Calculated properties

When a surface Zn atom (bonded to H and 3 O; 1.4 Å below the adsorbate-free surface's top heavy atom) beside intact adsorbed trisilylamine on hydroxylated wurtzite ZnO(0001), with 5.6 bridging OH per nm² (coverage 0.92 per nm²) is calculated with r2SCAN ΔSCF on r2SCAN+rVV10 geometries (remark: its lab check passed, but had no case like this; the slab has an unscreened polarization field; the slab's own field lowers the top's lines by roughly 0.2 eV against the substrate's; at best metastable, as a reacted form is lower; a bond of the surface opens), the core-level Zn 2p3/2 binding-energy shift (relative to the substrate's own line) is 0.36 eV and the initial-state part of the Zn 2p3/2 shift (relative to the substrate's own line) is 0.55 eV.